| formula | system | functional | remark | QCC C_Q for In-115 [MHz] |
|---|---|---|---|---|
| amorphous InGaZnO4 with a low mass density of 5.24 g cm⁻³ | In atom (bonded to 5 O; 3.33 Å from the defect) at an O vacancy holding one H (charge +1; as H on metal; the missing O was bonded to 1 In, 1 Ga and 1 Zn; nearest metals Zn at 1.8 Å, In at 2.0 Å, Ga at 2.8 Å, Zn at 3.0 Å and Zn at 3.3 Å) | HSE06 on r2SCAN geometries | such values missed their lab check, which had only other elements; a learned potential made the glass; the structure isn't a minimum in HSE06 | -178 |